Calculated properties

Al(N(CH3)2)2(Me-amd) adsorbed on Al/Cu-terminated η2-CuAl(001) (axes b < c < a) (Me-amd: N,N'-dimethylacetamidinate) was studied in rev-vdW-DF2, where its adsorption-induced change in zero-point energy equals 0.12 eV, its net charge of the adsorbed species by Bader analysis equals -0.52 e, its adsorption-induced work function change at a coverage of one adsorbate per 1.48 nm² equals -1.48 eV and its highest harmonic vibrational frequency of the adsorbate equals 3064 cm^-1.